Calculated properties

| Crystal | Space group | Theory | Result |
|---|---|---|---|
| ScZr6N8 | Fm-3m | r²SCAN | reflectance (450 nm) 23 %; reflectance (550 nm) 12 %; reflectance (633 nm) 18 %; reflectance (650 nm) 17 % |
| Cu₆AlSn | Pmm2 | r²SCAN | states at the Fermi level 0.28 per eV per atom |
| NiMn₂V₃(PO₄)₆ | R3 | r2SCAN+U shifted to the HSE06 gap | refractive index at long wavelengths 1.91; electronic permittivity 3.65; refractive index at 589 nm 2.03; birefringence at long wavelengths 0.040; birefringence at 589 nm 0.059; onset of direct absorption at 1 per μm 2.50 eV |
| RbAlUS4 | P-1 | HSE | calculated band gap 2.34 eV |
| Ag₄SF₄ | C2/m | r²SCAN | reflectance (450 nm) 15 %; reflectance (550 nm) 18 %; reflectance (633 nm) 33 %; reflectance (650 nm) 35 % |
| CuAu₆Al | Cmmm | r²SCAN | formation energy -0.10 eV/atom |
| Cu₂AuAsSe₄ | I-42m | HSE | calculated band gap with spin-orbit coupling 0.00 eV |
| Ba3Au4P2 | C2/m | r2SCAN+rVV10 | states at the Fermi level 0.19 per eV per atom |